DFT-r2SCAN predicts that GaLaAsF (P4/nmm) has a volume of 20.7 Å³/atom.

PET-OMAD-S+D3(BJ) (machine-learned potential) gives Hf2ZrTiS8 (Pm) a volume of 19.7 Å³/atom.